First-principles data

Task: estimate the r²SCAN+rVV10 result for C8H5F3N2O (P-1).
Answer: CBM effective mass 7.80 m0